Q: What does r2SCANh give for MgZnWO4F2 [P2/c] (remark: without LO-TO splitting)?
A: The top zone-centre optical mode is 936 cm^-1.

Q: What does r2SCAN+U give for AlVO4 [C2/m] (remark: without LO-TO splitting)?
A: The top zone-centre optical mode is 980 cm^-1.